Simulation summary

crystal & space group & case & method & result \\
\hline
MgWO4 & C2/c & sheet, 2 layers & OFR2 & ionization energy 8.17 eV \\
ordered Zn$_{1.5}$Hg$_{0.5}$V$_{2}$O$_{7}$ & C2, No. 5 & - & HSE06 & onset of strong absorption (10 per μm) 3.872 eV; reflectance at 589 nm 14.66 %; refractive index at 589 nm 2.241; extinction coefficient at 589 nm 0.000; refractive index at 193 nm 2.320; extinction coefficient at 193 nm 1.160 \\